DFT results

When the reaction Si3H8* → SiH3SiH2* + SiH3* on Si-terminated Mo3Si(110) is calculated with rev-vdW-DF2 (remark: not checked against measurements; an adsorbate has partly split), the reaction energy relative to isolated adsorbed species, without coadsorbate interactions is -1.11 eV. When an O atom (of a hydroxyl; neighbours Ga at 1.85 Å (which has 4 O), In at 2.10 Å (5 O); H at 0.997 Å; 1.0 Å from the defect) at interstitial H (charge -1; as a hydroxyl; nearest metals Ga at 2.5 Å, In at 2.7 Å, In at 3.0 Å, In at 3.0 Å and In at 3.3 Å) in a-InGaZnO (In:Ga:Zn = 3:1:1) is calculated with LAK ΔSCF on r²SCAN geometries (remark: a learned potential made the glass; it may ionize in a larger cell; metals trap two of the electrons, and in HSE06 such forms are almost never as stable as charge +1; includes a lasting rearrangement of the glass; without the cell's charged background, about 0.2 eV higher per unit of positive charge), the XPS chemical shift ΔEb of the O 1s level relative to its mean in the defect-free film is 1.80 eV. We ran r²SCAN ΔSCF on r²SCAN+rVV10 geometries on a C atom (in C6H18N3Ti; bonded to 3 H and N; C-N 1.46 Å; one of 5 alike) of the adsorbed product of the step Ti(NMe2)4 → Ti(NMe2)3* + NMe2* on clean Ru(0001) (coverage 0.99 × 10¹⁴ cm⁻²) (remark: not checked against measurements; the product may have lower forms) and found that its Fermi-referenced C 1s BE plus the adsorbate-free surface's work function, minus the 1s BE of carbon bonded to 3 H and N in gas-phase TDMAT is -0.40 eV, its initial-state part of the C 1s shift (relative to C bonded to 3 H and N in gaseous Ti(NMe2)4, after adding the adsorbate-free surface's work function) is 1.94 eV and its final-state (screening) part of the C 1s shift (relative to C bonded to 3 H and N in gaseous Ti(NMe2)4, after adding the adsorbate-free surface's work function) is -2.34 eV. When a C atom (bonded to 3 H and Al; one of 2 alike) of intact adsorbed AlMe2(OiPr) on clean (100) surface of silicon with p(2×2) ordering of buckled dimers (coverage 0.85 × 10¹⁴ cm⁻²) is calculated with r²SCAN ΔSCF on r²SCAN+rVV10 geometries (remark: not checked against measurements; at best metastable, as a reacted form is lower), the C 1s binding energy shift relative to C bonded to 3 H and Al in gas-phase AlMe2(OiPr) is -1.27 eV, the initial-state part of the C 1s shift (relative to C bonded to 3 H and Al in gaseous AlMe2(OiPr)) is 0.30 eV and the final-state (screening) part of the C 1s shift (relative to C bonded to 3 H and Al in gaseous AlMe2(OiPr)) is -1.57 eV.